Compound; Space group; Method; Remark; Result
ScZr2NbO; P4/mmm; r²SCAN; -; "real part of the dielectric function at 633 nm -5.6; imaginary relative permittivity (2nk) at 633 nm 23"
BaLa2F8; C2/m; r²SCAN; elastically unstable; C46 5.6 GPa